Calculated properties

DFT (LDA) gives trigonal Al3SbAs2 (P-3m1, No. 164) (P3m1 ordered phase, 17% dissimilar pairs) (remark: doubtful: it includes the strain energy of another functional's geometry) an energy per atom referenced to the P-3m1-ordered phase with 33% unlike pairs of 6.741 meV per atom. WC predicts that trigonal Sr2MgTe3 (P-3m1, No. 164) (P3m1 ordered phase, 33% dissimilar pairs) (remark: doubtful: it includes the strain energy of another functional's geometry) has an energy per atom referenced to the P-3m1-ordered phase with 33% unlike pairs of -0.006 meV per atom. DFT-HSE06 gives Y3As2Bi (P-3m1) (P-3m1 order with 17% unlike pairs) (remark: doubtful: it includes the strain energy of another functional's geometry) an energy per atom referenced to the P-3m1-ordered phase with 33% unlike pairs of -3.329 meV per atom. DFT-HSE06 gives trigonal Pb3S2Te (P-3m1, No. 164) (P3m1 ordered phase, 33% dissimilar pairs) an energy per atom referenced to the P-3m1-ordered phase with 33% unlike pairs of 0.140 meV per atom. WC predicts that trigonal Sn3SeTe2 (P-3m1, No. 164) (P3m1 ordered phase, 17% dissimilar pairs) (remark: doubtful: it includes the strain energy of another functional's geometry) has an energy per atom referenced to the P-3m1-ordered phase with 33% unlike pairs of 1.107 meV per atom. vdW-DF3-opt1 gives trigonal BaSn2Te3 (P-3m1, No. 164) (P-3m1 ordered phase, 17% dissimilar pairs) (remark: doubtful: it includes the strain energy of another functional's geometry) an energy per atom referenced to the P-3m1-ordered phase with 33% unlike pairs of -12.70 meV per atom. DFT-HSE06 predicts that Sr2YO3 (P-3m1) (P3m1 order with 33% unlike pairs) (remark: doubtful: it includes the strain energy of another functional's geometry) has an energy per atom referenced to the P-3m1-ordered phase with 33% unlike pairs of 0.001 meV per atom. DFT-r2SCAN predicts that trigonal Ba3OS2 (P-3m1, No. 164) (P3m1 ordered phase, 33% dissimilar pairs) has an energy per atom referenced to the P-3m1-ordered phase with 33% unlike pairs of 0.000 meV per atom.